Compound, Space group, Functional, Density ρ [g/cm3], E_hull (compound itself excluded from the hull) [meV atom⁻¹], Atomization energy per atom [eV atom⁻¹], Electronic DOS g(EF) [per eV per atom]
YRu₂Si₂, No. 139, r²SCAN, 6.97, -171, 6.18, 0.42